Calculated properties

formula & space group & functional & smallest direct QP gap between same-spin bands from one-shot GW on HSE06 [eV] & spin splitting of the conduction band edge (HSE06+G0W0) [eV] & HSE06+G0W0 band gap [eV] & VBM spin splitting (G0W0, HSE06 starting point) [eV] \\
\hline
ZnFeO$_{2}$ & Pmc2$_{1}$, no. 26 & G0W0 from HSE06 & 1.37 & 0.00 & 1.37 & 0.00 \\
NaCuMnGeO$_{4}$ & Pc, no. 7 & G0W0 from HSE06 & 2.13 & 0.32 & 2.07 & 0.06 \\
CuMn(CO$_{3}$)$_{2}$ & C2/m, no. 12 & G0W0 from HSE06 & 4.28 & 2.47 & 4.16 & 0.74 \\